DFT results

r2SCAN+rVV10 predicts that K2Hg3Te2 [C2/m] has a closest Hg–Hg contact distance of 2.73 Å, a NN Hg–Te separation of 3.02 Å and a NN K–Hg separation of 3.46 Å.
r²SCAN predicts that K2Be3Se4 [P2/c] has a NN Be–Se separation of 2.25 Å and a NN K–Se separation of 3.35 Å.
r²SCAN predicts that ScVAs [Pnma] has a NN V–As separation of 2.55 Å and a NN Sc–As separation of 2.74 Å.
r²SCAN gives ScHfNiIr [F-43m] a NN Hf–Ni separation of 2.78 Å, a NN Sc–Ir separation of 2.78 Å and a NN Sc–Ni separation of 2.78 Å.
r²SCAN gives NiAu2Sn4 [C2/m] a NN Ni–Sn separation of 2.61 Å and a NN Au–Sn separation of 2.77 Å.
r²SCAN gives KNiUS4 [P2_1/m] a NN Ni–S separation of 2.16 Å, a NN U–S separation of 2.59 Å and a NN K–S separation of 3.19 Å.
r²SCAN predicts that La2IrGa2 [C2/m] has a closest Ga–Ga contact distance of 2.49 Å, a NN Ir–Ga separation of 2.54 Å and a NN La–Ir separation of 2.94 Å.
r2SCAN+U+rVV10 gives Rb2SrMnI6 [R-3] a NN Mn–I separation of 2.91 Å, a NN Sr–I separation of 3.23 Å and a NN Rb–I separation of 3.63 Å.
r2SCAN+rVV10 predicts that CsLiAgCl3 [Cmcm] has a NN Li–Cl separation of 2.32 Å, a NN Ag–Cl separation of 2.55 Å and a NN Cs–Cl separation of 3.53 Å.
r2SCAN+U gives NiTiO3 [P1] a NN Ti–O separation of 1.84 Å and a NN Ni–O separation of 1.99 Å.
r2SCAN+rVV10 predicts that Sr4BiAsI2 [P2/m] has a NN Sr–As separation of 3.10 Å, a NN Sr–Bi separation of 3.23 Å and a NN Sr–I separation of 3.51 Å.
r2SCAN+rVV10 predicts that SrBi2S4 [Cmcm] has a NN Bi–S separation of 2.70 Å and a NN Sr–S separation of 2.91 Å.